clean Mo(110), reaction MoO2Cl2 → MoOCl2* + O* at a full inhibitor layer of hexanethiol (bound by HexSH → C6H13S* + ½ H2; 5.9 per nm²), less one molecule per cell,, 1.54 nm² supercell by optB88-vdW//r²SCAN+rVV10 (remark: not checked against measurements; the inhibitors move aside, over an unknown barrier; the reference layer relaxed to a lower form; the top may be a constrained point on the way into the layer) => TS energy relative to separated reactants -0.38 eV, inhibitor-induced shift in transition-state energy (inhibited minus uninhibited surface, each at its best site) 4.25 eV
a-TiO2 (4.1 OH nm⁻²) bearing O-Ru(cymene)(chd·H)* from O-H* + Ru(cymene)(chd) → O-Ru(cymene)(chd·H)*, reaction Ru(cymene)(chd·H)* + H2 → RuH(cymene)(chd·H)* + H* (with that H on an atom that held the fragment, and then RuC16H24 leaves to the gas), surface cell area 1.46 nm², p = 10 Pa by transition-state theory on rev-vdW-DF2//r²SCAN+rVV10 (remark: not checked against measurements; a lower path may exist; one patch of a glass that a learned potential made) => log10 of the first-order rate constant for reaction of the adsorbed species, in s⁻¹, at 250 °C 0.0
clean Ru(0001), reaction AlH3(NMe3) → AlH2(NMe3)* + H* (AlH3(NMe3) = trihydrido(trimethylamine)aluminium) at a full inhibitor layer of butanethiol (bound by BuSH → C4H9S* + ½ H2; 5.7 per nm²), less one molecule per cell,, surface cell area 1.57 nm², p = 10 Pa by transition-state theory on rev-vdW-DF2//r²SCAN+rVV10 (remark: not checked against measurements; from a constrained structure, not a true saddle; other bonds change too; the top may be a constrained point on the way into the layer; with estimated vibrations) => log10 of the first-order rate constant for reaction of the adsorbed species, in s⁻¹, at 250 °C 7.2
α-cristobalite SiO2(101) slab with 4.9 Si-H terminations per nm² of surface, reaction Ru(PhEt)(Et-chd) → Ru(PhEt)* + Et-chd (with further changes of bonds; Ru(PhEt)(Et-chd) = (1-ethyl-1,4-cyclohexadiene)(ethylbenzene)ruthenium), surface cell area 1.63 nm², p = 10 Pa by transition-state theory on rev-vdW-DF2//r²SCAN+rVV10 (remark: this method missed its lab check on sticking probabilities; a lower path may exist; an upper limit; from a constrained structure, not a true saddle; other bonds change too; with estimated vibrations) => lg(r_net / s⁻¹) per site, competing pathways excluded, T = 150 °C -13.0, lg(r_net / s⁻¹) per site, competing pathways excluded, T = 250 °C -10.6, lg(r_net / s⁻¹) per site, competing pathways excluded, T = 350 °C -9.0, lg(r_net / s⁻¹) per site, competing pathways excluded, T = 450 °C -7.8
bare Cu(110), MoCl5 adsorbed on a full inhibitor layer of butanethiol (bound by BuSH → C4H9S* + ½ H2; 5.6 per nm²), less one molecule per cell,, 1.08 nm² cell by transition-state theory on r²SCAN+rVV10 (remark: not checked against measurements; it binds more strongly between the inhibitors; the adsorbed precursor is ionized, so this holds only at about one per cell; with estimated vibrations) => Arrhenius parameter E_a of molecular desorption at 400 °C 1.47 eV, log10 A (s⁻¹), molecular desorption, 400 °C 16.8, log10 of the molecular desorption rate constant in s⁻¹ at 250 °C 2.6, log10 of the molecular desorption rate constant in s⁻¹ at 400 °C 5.8, log10 of the molecular desorption rate constant in s⁻¹ at 550 °C 7.8
Si(100)-(2×1), with one OH and one H on each dimer, and every OH on the same side of the row, reaction O-H* + HfCl4 → O-HfCl3* + HCl at a full inhibitor layer of (dimethylamino)trimethylsilane (bound by SiMe3(NMe2) + H* → SiC3H9* + C2H7N; 3.4 per nm²), less one molecule per cell,, 1.18 nm² cell, gas at 10 Pa by transition-state theory on optB88-vdW//r²SCAN+rVV10 (remark: not checked against measurements; from a constrained structure, not a true saddle; with estimated vibrations) => lg(r_net / s⁻¹) per site, competing pathways excluded, T = 150 °C 0.1, lg(r_net / s⁻¹) per site, competing pathways excluded, T = 250 °C -0.1, lg(r_net / s⁻¹) per site, competing pathways excluded, T = 350 °C -0.3
amorphous HfO2 with 6.7 OH per nm², reaction O-[C2H6ClSi]* + HfCl4 → O-HfCl3* + [C2H6ClSi]Cl at a full inhibitor layer of dichlorodimethylsilane (bound by SiMe2Cl2 + H* → SiC2H6Cl* + HCl; 3.3 per nm²), 1.19 nm² cell by r²SCAN+rVV10 (remark: not checked against measurements; from a constrained structure, not a true saddle; one patch of a glass that a learned potential made) => TS energy relative to separated reactants 1.65 eV, activation barrier from the adsorbed state 2.33 eV
amorphous MoO3 slab with a surface OH density of 4.1 per nm², modeling the native oxide on molybdenum, reaction C6H11O* + H2 → C6H12O + H* at a full inhibitor layer of 3-hexyne (bound by hexyne + H* → C6H11*; 2.7 per nm²), 1.46 nm² supercell by r²SCAN+rVV10 (remark: one patch of a glass that a learned potential made) => newly formed H-Mo bond length in the product 1.70 Å
pristine (100) surface of TiN, TiI4 adsorbed on a full inhibitor layer of aniline (bound by aniline → C6H6N* + ½ H2; 4.5 per nm²), surface cell area 1.78 nm², p = 10 Pa by transition-state theory on rev-vdW-DF2//r²SCAN+rVV10 (remark: not checked against measurements; with estimated vibrations) => lg θ_eq for molecular adsorption at 400 °C, with no reactions considered -11.2
clean c-TaN(100), distorted, reaction Hf(NMe2)4 → Hf(NMe2)3* + NMe2* (Hf(NMe2)4 = tetrakis(dimethylamido)hafnium) at a full inhibitor layer of (dimethylamino)trimethylsilane (bound by SiMe3(NMe2) → SiC5H14N* + ½ H2; 1.9 per nm²), surface cell area 1.54 nm², p = 10 Pa by transition-state theory on r²SCAN+rVV10 (remark: not checked against measurements; from a constrained structure, not a true saddle; its electronic state is in doubt; the ideal slab's distortion is peculiar to this cell; the product can fall back, so it assumes a further step that takes 1 s; the top is only an upper limit; the top may be a constrained point on the way into the layer; the top of the way in, as none of the reaction's own was located; with estimated vibrations) => lg(r_net / s⁻¹) per site, competing pathways excluded, T = 150 °C -13.4, lg(r_net / s⁻¹) per site, competing pathways excluded, T = 250 °C -15.1, lg(r_net / s⁻¹) per site, competing pathways excluded, T = 350 °C -16.2
β-Si3N4(0001) terminated with 6.0 Cl/nm² and 6.0 NH/nm², reaction Cl* + HfCp(NMe2)3 → NMe2* + Hf(C5H5)Cl(NMe2)2 (HfCp(NMe2)3 = (cyclopentadienyl)tris(dimethylamido)hafnium), surface cell area 1.50 nm², p = 10 Pa by transition-state theory on rev-vdW-DF2//r²SCAN+rVV10 (remark: this method missed its lab check on sticking probabilities) => lg(r_net / s⁻¹) per site, competing pathways excluded, T = 150 °C -33.7, lg(r_net / s⁻¹) per site, competing pathways excluded, T = 250 °C -28.5, lg(r_net / s⁻¹) per site, competing pathways excluded, T = 350 °C -24.9, lg(r_net / s⁻¹) per site, competing pathways excluded, T = 450 °C -22.3
disordered RuO2 layer on Ru(0001), with 3.8 OH per nm² (a model of ruthenium's native oxide), reaction [C5H7O2]* + Ru(tmm)(CO)3 → [C5H7O2]Ru(tmm)(CO)2* + CO (Ru(tmm)(CO)3 = tricarbonyl(trimethylenemethane)ruthenium) at a full inhibitor layer of acetylacetone (enol) (bound by Hacac + OH* → C5H7O2* + H2O; 2.5 per nm²), 1.57 nm² cell, gas at 10 Pa by transition-state theory on optB88-vdW//r²SCAN+rVV10 (remark: not checked against measurements; its electronic state is in doubt; one patch of a glass that a learned potential made; with estimated vibrations) => log10 of the first-order rate constant for reaction of the adsorbed species, in s⁻¹, at 250 °C -1.7
amorphous Ta2O5 with 4.7 OH per square nanometre, following O-H* + MoO2Br2 → O-MoO2Br* + HBr, H2 adsorbed, 1.27 nm² supercell by ωB97M-V//r²SCAN+rVV10 (remark: not checked against measurements; one patch of a glass that a learned potential made; the precursor's own reaction is doubtful; the reference surface relaxed to a lower form; the slab has a lower form) => adsorption energy of the intact molecule, negative when bound -0.12 eV
Cu2O(100) surface with 5.6 bridging OH per nm² (a model of copper's native oxide), on which O-H* + MoOF4 has given O-MoOF3* + HF, carrying that product, reaction MoOF3* + H2 → MoHF3(OH)*, surface cell area 1.43 nm², p = 10 Pa by transition-state theory on r²SCAN+rVV10 (remark: not checked against measurements; the precursor's own reaction is doubtful; with estimated vibrations) => log10(ν / s⁻¹) of the reaction out of the adsorbed state at 250 °C 10.1, log10 of the first-order rate constant for reaction of the adsorbed species, in s⁻¹, at 250 °C -4.3
clean W(110), reaction [C6H13F3NSi]* + Hf(NMe2)4 → NMe2* + [C6H13F3NSi]Hf(NMe2)3* (Hf(NMe2)4 = tetrakis(dimethylamido)hafnium) at a full inhibitor layer of (dimethylamino)dimethyl(3,3,3-trifluoropropyl)silane (bound by SiMe2(C2H4CF3)(NMe2) → SiC6H13NF3* + CH3*; 1.3 per nm²), 1.48 nm² supercell by r²SCAN+rVV10 (remark: an unconfirmed saddle; the reference layer relaxed to a lower form) => shorter of the two reacting Hf-N distances at the TS 2.37 Å, longer reacting Hf–N bond distance at the saddle point 2.74 Å, N–W distance between the reacting atoms in the transition state 2.32 Å
hydroxylated wurtzite ZnO(0001), with 5.6 bridging OH per nm², MoCl5 adsorbed, 1.08 nm² cell by transition-state theory on rev-vdW-DF2//r²SCAN+rVV10 (remark: not checked against measurements; includes a rearrangement of the surface; the polar slab has an unscreened field) => Arrhenius parameter E_a of molecular desorption at 250 °C 4.21 eV, log10 of the molecular desorption rate constant in s⁻¹ at 150 °C -32.2, log10 of the molecular desorption rate constant in s⁻¹ at 250 °C -22.6, log10 of the molecular desorption rate constant in s⁻¹ at 350 °C -16.1, log10 of the molecular desorption rate constant in s⁻¹ at 450 °C -11.4
bare Co(0001), (1,3-cyclohexadiene)(p-cymene)ruthenium adsorbed, 1.47 nm² cell, gas at 10 Pa by transition-state theory on r²SCAN+rVV10 (remark: a lower, reacted state exists) => lg θ_eq for molecular adsorption at 250 °C, with no reactions considered -0.3
amorphous Al2O3 surface with an OH density of 7.2 nm⁻², reaction MoCl5 → MoCl4* + Cl* at a full inhibitor layer of phenylphosphonic acid (bound by PhPO3H2 + OH* → PC6H6O3* + H2O; 3.6 per nm²), less one molecule per cell,, surface cell area 1.11 nm², p = 10 Pa by transition-state theory on HSE06-D3(BJ)//r²SCAN+rVV10 (remark: not checked against measurements; an unconfirmed saddle; one patch of a glass that a learned potential made; the reference layer relaxed to a lower form; the slab has a lower form; with estimated vibrations) => log10 of the first-order rate constant for reaction of the adsorbed species, in s⁻¹, at 400 °C -3.3
hydroxylated m-ZrO2(-111) surface (4.5 bridging OH/nm²), reaction Ru(acac)2(CO)2 → Ru(acac)(CO)2* + acac* (Ru(acac)2(CO)2 = bis(acetylacetonato)dicarbonylruthenium), 1.33 nm² supercell by optB88-vdW//r²SCAN+rVV10 (remark: r2SCAN+rVV10 missed its lab check on barriers; a higher saddle may lie on the way; crowded by its periodic images; includes a rearrangement of the surface; the adsorbed molecule has a nearly broken bond) => activation barrier from the adsorbed state 1.39 eV
rutile SnO2(110) with 4.7 nm⁻² terminal OH and 4.7 nm⁻² bridging OH, reaction O-H* + MoOCl4 → O-MoCl4(OH)*, 1.29 nm² supercell by r²SCAN+rVV10 (remark: other bonds change too; sensitive to the slab's thickness; the saddle may be that of another motion) => d_TS(H–O) of the bond formed in the reaction 0.97 Å, d_TS(Mo–O) of the bond formed in the reaction 1.77 Å, d_TS(O–H) of the bond cleaved in the reaction 2.82 Å, TS imaginary frequency (lower bound) 229 cm⁻¹
Si0.5Ge0.5(100), with OH on each dimer's Si and H on its Ge, on alternate sides of the row, reaction Ge-H* + MoO2Cl2 → Ge-(MoO2Cl2·H)*, 1.22 nm² cell by r²SCAN+rVV10 (remark: one random arrangement of the alloy) => newly formed H-Mo bond length in the product 1.71 Å, newly formed O-Ge bond length in the product 1.91 Å
Ge(100)-(2×1):H with one H per dimer atom, reaction Ge-H* + SnCl4 → Ge-SnCl3* + HCl, surface cell area 1.28 nm², p = 10 Pa by transition-state theory on rev-vdW-DF2//r²SCAN+rVV10 (remark: this method missed its lab check on sticking probabilities; an approximate top, which may be no true saddle) => lg(r_net / s⁻¹) per site, competing pathways excluded, T = 150 °C -6.5, lg(r_net / s⁻¹) per site, competing pathways excluded, T = 250 °C -5.1, lg(r_net / s⁻¹) per site, competing pathways excluded, T = 350 °C -4.1, lg(r_net / s⁻¹) per site, competing pathways excluded, T = 450 °C -3.4
native oxide of Co metal (wurtzite CoO(0001) model, 5.7 bridging OH groups per nm²), reaction Mo(cht)(CO)3 → Mo(cht)(CO)2* + CO (Mo(cht)(CO)3 = tricarbonyl(cycloheptatriene)molybdenum), surface cell area 1.40 nm², p = 10 Pa by transition-state theory on r²SCAN+rVV10 (remark: this method missed its lab check on sticking probabilities; an approximate top, which may be no true saddle; includes a rearrangement of the surface; the adsorbed molecule has a nearly broken bond; the saddle may be that of another motion) => log10(ν / s⁻¹) of the reaction out of the adsorbed state at 250 °C 11.9, log10 of the first-order rate constant for reaction of the adsorbed species, in s⁻¹, at 250 °C 1.2
pristine (100) surface of TiC, reaction MoOCl4 → MoOCl3* + Cl*, 1.21 nm² supercell by RPBE//r²SCAN+rVV10 (remark: not checked against measurements) => reaction energy with the products still adsorbed, referenced to the separated reactants -1.66 eV
4H-SiC(0001) with 1 ML of OH (one atop each surface Si), reaction O-H* + Hf(OtBu)4 → O-Hf(OtBu)3* + tBuOH (Hf(OtBu)4 = tetrakis(tert-butoxo)hafnium), 1.80 nm² supercell by r²SCAN+rVV10 (remark: not checked against measurements; on the hexagonally stacked one of this polytype's two terraces; the gaseous product is hardly bound there) => reaction energy with the products still adsorbed, referenced to the separated reactants -1.36 eV
clean Rh(111), HfCl4 adsorbed on a full inhibitor layer of butanethiol (bound by BuSH → C4H9S* + ½ H2; 7.0 per nm²), less one molecule per cell,, 0.99 nm² supercell by rev-vdW-DF2//r²SCAN+rVV10 (remark: not checked against measurements; its electronic state is in doubt; r2SCAN+rVV10's magnetism here may be an artefact; the reference layer relaxed to a lower form) => adsorption energy of the intact molecule, negative when bound -0.34 eV
bare TiSi2 (C54) (001), bis(ethylbenzene)molybdenum adsorbed, 1.57 nm² supercell by rev-vdW-DF2//r²SCAN+rVV10 (remark: not checked against measurements; a structure isn't fully relaxed; the adsorbed molecule has a nearly broken bond; the slab has a lower form) => adsorption energy of the intact molecule, negative when bound -2.62 eV